Calculated properties

With rev-vdW-DF2, we obtain for the reaction RhCl(CO)2* → RhCl(CO)* + CO* on Rh(211) precovered with 10.3 B per nm² (1.07 nm² cell) (remark: this method missed its lab check on clean surfaces' barriers; it may split as it lands) an intrinsic activation energy of the surface step, from the adsorbed reactant of 0.21 eV. With HSE06, we obtain for a Ba-on-Hf substitution complexed with a Sn-on-Hf substitution in monoclinic hafnium oxide in P2₁/c (charge -1, spin 1/2, about C1 symmetry, nucleus: O with 1 O at 2.04 Å and 3 Hf at 2.11 to 2.23 Å, with the most spin) a ¹⁷O HFC principal value Aii (lowest in magnitude) of 11.1 MHz, a ¹⁷O principal hyperfine coupling constant (middle by magnitude) of 12.1 MHz, a ¹⁷O A-tensor eigenvalue of largest magnitude of -256 MHz and a core-polarization contribution to the ¹⁷O isotropic hyperfine coupling constant of 76.7 MHz. With r2SCAN on HSE06 geometries, we obtain for a substitutional Au impurity complexed with a substitutional Ga impurity in diamond cubic silicon in Fd3̄m (charge -1, spin 1/2, about Cs symmetry, nucleus: Au with 3 Si at 2.36 to 2.39 Å and 1 Ga at 2.65 Å, part of the defect, 2.39 Å from the atom with the most spin) an integrated spin magnetization in the atom's Voronoi volume of 0.174 electrons. With r2SCAN+rVV10, we obtain for a C atom (in C3H8AlO2; bonded to 3 H and C; one of 2 alike) of the adsorbed product of the step O-AlMe(OiPr)* + H2O → O-Al(OH)(OiPr)* + CH4 (earlier: AlMe2(OiPr) monomer binds at O-H and loses Me as CH4) on hydroxylated hexagonal La₂O₃(0001) with a surface OH concentration of 10.0 × 10¹⁴ cm⁻² (coverage = 0.83/nm2) (remark: one of several forms of this termination; the surface is metastable, as it has a lower form; the product may have lower forms) a bond length d(C-H) of 1.09 Å, a carbon–carbon bond length of 1.52 Å and a height above the topmost non-hydrogen atom of the adsorbate-free surface of 1.8 Å. With r2SCAN with half a core hole, we obtain for an O atom (of a hydroxyl; neighbours In at 2.13 Å (which has 6 O), In at 2.17 Å (6 O); H at 0.980 Å; 0.98 Å from the defect) at interstitial H (charge +1; as a hydroxyl; nearest metals Ga at 2.4 Å, In at 2.5 Å, Ga at 2.6 Å, In at 2.7 Å and Ga at 2.8 Å) in a-In-Ga-O (cation ratio In:Ga = 1:2) (spectrum broadened by 1 eV, photon energies calibrated using the experimental ZnO peak) (remark: not checked against measurements; a learned potential made the glass) a peak photoabsorption cross section in the single-peaked O K-edge spectrum of 1.49 Mb. Calculations on the reaction BaH* + F* + SiH4(g) → BaH2* + SiH3F(g) at a top Ba atom (originally bonded to 7 F) on BaF2(111) (1.48 nm² cell) with rev-vdW-DF2//r2SCAN+rVV10 (remark: not checked against measurements) yield a ΔE_uptake of the ligand of 1.36 eV. With HSE06, we obtain for a S-on-O substitution in monoclinic gallium oxide (charge +1, spin 1/2, on the O site with 3 Ga at a mean 1.91 Å, about C1 symmetry, nucleus: Ga with 5 O at 1.92 to 2.12 Å and 1 S at 2.32 Å, 2.32 Å from the atom with the most spin) (remark: this charge is never the stable one; the isotropic part lacks core polarization) a gallium-69 contact hyperfine constant of -36.6 MHz and a ⁶⁹Ga anisotropic hyperfine parameter b (A∥ = a + 2b) of -0.47 MHz. Calculations on the aqueous equilibrium [Cd(C2H8N2)(H2O)4]²⁺ ⇌ [Cd(C2H8N2)(OH)(H2O)2]⁺ + H2O + H⁺ (ligand, in any protonation state: ethylenediamine) with ωB97M-V/C-PCM//B3LYP-D4 with no outer waters and a literature proton hydration energy (remark: the same calculation in ωB97M-V/SMD missed its lab check) yield a negative base-10 logarithm of the acid dissociation constant at 25 °C of 9.4.